[r2SCAN] InGaZnO4 (amorphous, quench rate = 3 K/ps), Ga atom (bonded to 4 O; 3.51 Å from the defect) at an O vacancy (charge +2; the missing O was bonded to 2 In and 1 Zn; nearest metals In at 2.2 Å, Zn at 2.5 Å, Ga at 2.9 Å, In at 3.4 Å and Zn at 3.5 Å) (remark: such values missed their lab check; a learned potential made the glass): ⁷¹Ga NMR quadrupolar coupling parameter C_Q = 23.7 MHz, ηQ = 0.63